DFT results

- fluorinated monoclinic ZrO2(001), with 7.5 bridging F per nm², etch step *ZrF2 + *O + HF(g) + H2O(g) → *ZrF2-F + *O-H + H2O(g) (HF splitting its H-F bond over ZrF2 and O, with H2O as the proton's relay), simulation box with 1.07 nm² in-plane area: HSE06-D3(BJ)//r2SCAN+rVV10 (remark: not checked against measurements) pre-reaction coadsorption energy of the two molecules (negative values indicate binding) -1.86 eV, ΔE_rxn with reactants and products at infinite separation -1.41 eV, energy of reaction from infinitely separated reactants to surface-bound products prior to desorption -2.04 eV, E_des of the gaseous product 0.63 eV
- F diffusion along the Σ3 (110) twist grain boundary in bcc Mo: GGA-PBEsol (remark: the same calculation in r2SCAN missed its lab check) diffusion barrier of interstitial F along [11̄2] 0.62 eV, diffusion barrier of interstitial F along [11̄1̄] 0.69 eV
- amorphous Ga-Zn oxide (Ga:Zn = 1:2), O atom (bonded to 2 Ga and 1 Zn; 3.43 Å from the defect) at interstitial H (charge -1; as a hydroxyl; nearest metals Zn at 2.4 Å, Zn at 2.6 Å, Zn at 2.6 Å, Zn at 2.6 Å and Zn at 2.7 Å): r²SCAN (remark: not checked against measurements; a learned potential made the glass; metals trap two of the electrons, and in HSE06 such forms are almost never as stable as charge +1; includes a lasting rearrangement of the glass; without the cell's charged background, about 0.2 eV higher per unit of positive charge; with the core hole its sign may differ) O 1s binding energy shift in the initial-state approximation, relative to the O mean in the pristine film 0.04 eV, defect-induced initial-state shift in the O 1s binding energy of the same atom 0.06 eV
- the reaction SiH2I2* → SiH2I* + I* on Si-terminated CoSi2(111) precovered with 6.3 CH2CHCH2 per nm², 1.12 nm² cell: harmonic transition-state theory on RPBE//rev-vdW-DF2 (remark: the surface itself rearranges; the layer rearranges into a higher form than its reference, and a lower one may exist; the search may have missed a lower arrangement of the layer; a lower path may have been missed; no saddle, and the path may rise further) log10 of the reverse rate constant in s⁻¹ at 300 °C, per site at unit coverages 13.1
- bond scission in HCN* giving CH* + N* on Si-terminated tetragonal WSi₂(112) after adsorption of an additional 14.5 Si atoms nm⁻², slab area 1.24 × 10⁻¹⁴ cm² per cell: r2SCAN+rVV10//rev-vdW-DF2 (remark: not checked against measurements; an adsorbed state may be short-lived; the search may have missed a lower arrangement of the layer) reaction energy relative to isolated adsorbed species, without coadsorbate interactions -2.25 eV
- substitutional S on the O site near the interface of amorphous HfO₂ on monolayer MoS₂, 1.2 Å from interface 1 in a-HfO₂, coordinated by 3 Hf: HISS (remark: one site in one model; a metastable level in HSE06; includes a wider rearrangement of the stack; not converged with the cell's size; the same calculation in HSE06 missed its lab check) ε(+3/+2) − E_VBM (monolayer MoS₂) 0.55 eV
- the reaction Ru(EtCp)2* → Ru(EtCp)* + (EtCp)* on Ru(10-15): harmonic transition-state theory on RPBE//rev-vdW-DF2 (remark: an adsorbate's ring lies on the surface, and has nearly left its metal) log10 of the reverse rate constant in s⁻¹ at 300 °C, per site at unit coverages -9.2
- α-cristobalite SiO2(101) with 4.9 single silanols per nm², band of the Si-O stretch of OH bonded to Si (mixed with the bend of OH bonded to Si; motion of the slab's own bonds; the lower in wavenumber of 2 such; 2 modes per cell) at the reacting site before the step O-SiMe3* + ZrCp(NMe2)3 → O-Zr(C5H5)(NMe2)2* + SiMe3(NMe2) (earlier: SiMe3(NMe2) binds at O-H and loses NMe2 as HNMe2), 1.6 nm² cell: rev-vdW-DF2 d_avg of the bonds involved in the stretching mode 1.645 Å
- baddeleyite-type hafnium(IV) oxide, Hf-site As (AsHf), q = +1, defect density 1×10²⁰ cm⁻³, without phonon-carrier scattering, orientational average: HSE06 (partly with r2SCAN force constants) + T-matrix and Boltzmann transport (remark: the same calculation in r2SCAN missed its lab check on dopants that give free carriers; the host's anharmonic force constants fit less well than usual) lattice thermal conductivity κL at 300 K in the mass-only approximation for defect scattering 12.5 W/m-K
- a shorted capacitor of wurtzite AlN (0001) between Pt(111) electrodes, 8 cation planes thick, fcc Pt strained to fit the film, abrupt single-domain model, with 1 N added for each outermost cation at its top interface: LDA on r2SCAN+rVV10 geometries (remark: not checked against measurements; an electrode reconstructed) average electron barrier of the two contacts, poled up minus poled down -0.82 eV, energy of the up-polarized state relative to the down-polarized state -1.12 J/m^2
- tetragonal P42/nmc Hf₀.₇₅Zr₀.₂₅O₂ with La substituting 6.25% of the cation sites and charge-compensating vacancies on 1.56% of the O sites, cell and ions relaxed to zero stress, single Hf₂₃Zr₇La₂O₆₃ SQS cell: HSE06 on r2SCAN+rVV10 geometries (remark: not checked against measurements; the tetragonal cell is distorted, and is tetragonal only on average) HOMO energy relative to the polar Pca2_1 phase, anion-aligned 0.06 eV, conduction band minimum relative to that of the polar Pca21 phase (aligned at the anions) 0.39 eV
- initially bare 4H-SiC(112̄0) slab + 3.7 S nm⁻², periodic surface cell, 1.07 nm² in area: r2SCAN+rVV10 no. of broken back bonds (whole cell) 0
- zincite (zinc monoxide), Ni interstitial (Niᵢ), charge state +2, 2 unpaired electrons, free-carrier scattering neglected, defect concentration 1 × 10²⁰ cm⁻³: HSE06 (partly with r2SCAN force constants) + T-matrix and Boltzmann transport (remark: the same calculation in r2SCAN missed its lab check on dopants that give free carriers; the defect's scattering is probably a little low; leaves out scattering by the defect's spin or reorientation) phonon thermal conductivity normal to the c-axis at 300 K 33.4 W/m-K, phonon thermal conductivity parallel to the c-axis at T = 300 K 33.9 W/m-K
- InAlP2 (space group P-4m2), Bi on P's site, with the pure elements as reservoirs: HSE (remark: not converged with the cell's size; not checked against measurements) energy of formation for net charge +1 with the electron chemical potential at the VBM 1.47 eV
- SiH₃CH₃ adsorbate on the silicon-terminated (110) face of Mo₃Si already covered by 8.9 additional silicon atoms per square nanometer, slab area 1.35 × 10⁻¹⁴ cm² per cell: rev-vdW-DF2 C–H bond length in the adsorbate 1.10 Å, C–Si bond length in the adsorbate 1.88 Å, longest silicon-hydrogen bond length in the adsorbate 1.50 Å
- amorphous InGaO_x (In/Ga = 1/5), O atom (bonded to 3 Ga at 1.82 to 2.00 Å), undefected host, quenched structure no. 4: HSE06 on r2SCAN geometries (remark: such values missed their lab check; a learned potential made the glass) oxygen-17 quadrupolar coupling C_Q 5.04 MHz
- Br adsorbed on clean InP(110), coverage 16.3 nm⁻², reaction Br(g) → Br(surface), periodic surface cell, 1.47 nm² in area: HSE06//r2SCAN+rVV10 (remark: r2SCAN+rVV10 missed its lab check on metals; a lower structure may exist; a rebuilt layer, which a real surface needn't reach) mean energy of reaction for building up this coverage from zero -2.14 eV
- shorted capacitor of wurtzite Al0.67Sc0.33N (0001) on Pt(111) and under Zr-ended ZrN(111), 8 cation planes thick, ordered alloy with zigzag chains of the rarer cation, fcc Pt and rock-salt ZrN strained to fit the film, abrupt single-domain model, polarized toward the top interface: r2SCAN+rVV10 (remark: not checked against measurements) film-center-to-bulk ratio of out-of-plane polarization 92 %
- amorphous InGaO_x (In/Ga = 3/1), H atom (neighbours In at 1.99 Å (which has 3 O), In at 2.09 Å (5 O), In at 2.31 Å (5 O); nearest O at 2.42 and 2.48 Å) at an O vacancy with one H 2.6 Å away (charge -1; as H on metal; the missing O was bonded to 3 In; the metals nearest to the vacant site are In at 1.6 Å, In at 2.2 Å, In at 2.5 Å, In at 2.8 Å and Ga at 3.0 Å): LAK on r2SCAN geometries (remark: such values missed their lab check, which had only other elements; a learned potential made the glass; it may ionize in a larger cell; metals trap two of the electrons, and in HSE06 such forms are almost never as stable as charge +1) ²H quadrupole coupling constant C_Q -0.030 MHz, asymmetry parameter of the nuclear quadrupole interaction 0.70
- amorphous InGaO_x (In/Ga = 1/2), O atom (bonded to 3 In and 1 Ga; 2.67 Å from the defect) at interstitial H (charge -1; as H on metal; nearest metals Ga at 1.7 Å, In at 1.9 Å, Ga at 3.1 Å, Ga at 3.2 Å and In at 3.2 Å): r²SCAN (remark: such values missed their lab check; a learned potential made the glass; usually not the lowest form at this charge; includes a lasting rearrangement of the glass) oxygen-17 quadrupolar coupling C_Q -1.54 MHz, asymmetry parameter of the nuclear quadrupole interaction 0.25
- Cu₂LaSi₂ (space group I4/mmm): TASK (remark: not checked against measurements) total Fermi surface area, summed over both spins 19.8 Å⁻², Fermi velocity averaged over the Fermi surface 8.24 ×10⁵ m/s, density of states at the Fermi level 0.267 states/(eV atom)
- layered hexagonal AlN co-doped with 4.17 cat% In and 4.17 cat% Gd, held flat, cell and ions relaxed to zero stress, single Al₄₄In₂Gd₂N₄₈ SQS cell: LDA (remark: the same calculation in HSE06 missed its lab check; 4f levels left out) theoretical band gap Eg (counting any defect levels) 2.88 eV
- amorphous GaZnO_x (Ga/Zn = 1/5), O atom (bonded to 2 Ga and 1 Zn; 2.77 Å from the defect) at interstitial H (charge +1; as a hydroxyl; nearest metals Zn at 2.6 Å, Zn at 2.6 Å, Zn at 2.7 Å, Zn at 3.1 Å and Ga at 3.4 Å): r²SCAN (remark: not checked against measurements; a learned potential made the glass; includes a lasting rearrangement of the glass; without the cell's charged background, about 0.2 eV higher per unit of positive charge; with the core hole its sign may differ) O 1s binding energy shift in the initial-state approximation, relative to the O mean in the pristine film 0.34 eV, defect-induced initial-state shift in the O 1s binding energy of the same atom 0.32 eV
- normal Ga–O bond near the interface of SiO₂ with the polar faces of GaN, 0.0 Å into the GaN from interface 1, the Ga face, (0001), of GaN against SiO2, total charge 0, reaction: Ga-O + H2 → Ga-H + H-O: HSE06 + transition-state theory with a kT/h prefactor (remark: one path at one site in one model; an end point may not be fully relaxed; not checked against measurements) base-10 logarithm of the reverse rate constant (s⁻¹) including zero-point energy at 125 °C 1.6, base-10 logarithm of the reverse rate constant (s⁻¹) including zero-point energy at 400 °C 6.5
- α-gallium mononitride, Fe–O complex (FeGa–ON), charge 0, spin 2, about Cs symmetry, nucleus: N with 3 Ga at 1.90 to 1.92 Å and 1 Fe at 2.07 Å, 2.07 Å from the atom with the most spin: PBEsol on HSE06 geometries isotropic hyperfine parameter A_iso of ¹⁴N 3.40 MHz, dipolar hyperfine coupling T of ¹⁴N (A∥ = A_iso + 2T) 0.76 MHz, quadrupolar coupling constant CQ for nitrogen-14 -0.90 MHz, atomic spin population (Voronoi partitioning) 0.080 electrons
- aqueous reaction SnF₃-OSi(OH)₃ + HCl (Sn–O cleavage, Sn silicate cluster model), route starting with metal binding of the new group, in 1 M pre-associated etchant with 3 extra explicit solvent waters: ωB97M-V/C-PCM//B3LYP-D4 (remark: this method missed its lab check; includes the metal's uptake of water; the metal may hold too few waters; forms with a further bridge, which can be much lower, were left out) ΔG(separated reactants → product complex) at 25 °C -139.0 kJ/mol
- Si dangling bond (backed by one Ge, one O and one Si) with added SH near the interface of HfO2/SiO2 on Si0.5Ge0.5(001) strained to Si, Si₀.₅Ge₀.₅ side, 0.6 Å from interface 1, i.e. the upper (001) face of Si₀.₅Ge₀.₅ meeting SiO₂: r²SCAN (remark: one site in one model; the site was built around H, so may be tight; a lower structure may be missing; not checked against measurements) passivation reaction energy (negative if exothermic) exchanging atoms with orthorhombic S8 and H2 molecules (Fermi level at mid-gap of Si0.5Ge0.5) -1.46 eV, passivation energy ΔE_pass with H₂S as precursor and 1/2 H₂ as by-product (negative = exothermic), EF at midgap of Si₀.₅Ge₀.₅ -1.18 eV
- complex of WH₂(O)F₂ with AlH₂F formed when WH(O)F₃ and AlH₃ exchange ligands in the gas phase, in the singlet electronic state: ωB97X-D3(BJ) (ωB97X-V for some structures) S_rel (298 K, 1 bar, separated reactants as zero) -142.7 J/(mol K)
- gas-phase ion-pair formation e⁻ + Fe(acac)3 → Fe(acac)2⁺ + acac⁻ + e⁻, acac: acetylacetonato: B2GP-PLYP-D3(BJ)//ωB97X-D3(BJ) (remark: not checked against measurements) thermodynamic threshold energy at 0 K 6.25 eV
- a-Si₃N₄ with NH₂ and NH surface densities of 4.3 and 4.3 nm⁻², band of the symmetric N-H stretch of NH2 bonded to Si (2 modes per cell) at the reacting site before the step N-H* + SiMe3(NMe2) → N-SiMe3* + HNMe2, computational cell 1.2 nm² in area: rev-vdW-DF2 (remark: not checked against measurements; one small patch, and a learned potential made the glass) infrared intensity per cell for polarization perpendicular to the surface 4.1 km/mol
- a-InGaZnO (In:Ga:Zn = 3:1:1), O atom (bonded to 3 In and 1 Ga at 1.83 to 2.29 Å), undefected host, quenched structure no. 8: HSE06 on r2SCAN geometries (remark: such values missed their lab check; a learned potential made the glass) oxygen-17 quadrupolar coupling C_Q 2.34 MHz
- amorphous InGaZnO4 of low density (4.75 g/cm³), O atom (neighbours Ga at 1.82 Å (which has 4 O), Zn at 1.94 Å (4 O), In at 2.16 Å (3 O); 3.03 Å from the defect) at an O vacancy (charge +1; the missing O was bonded to 2 In and 1 Zn; nearest metals In at 2.1 Å, Zn at 2.4 Å, Zn at 2.8 Å, Zn at 3.7 Å and Ga at 4.0 Å): r²SCAN (remark: a learned potential made the glass; this form is never the stable one in HSE06) site-projected s spin magnetisation (PAW sphere) 0.010 electrons, p-projected spin density integrated over the atomic PAW sphere 0.065 electrons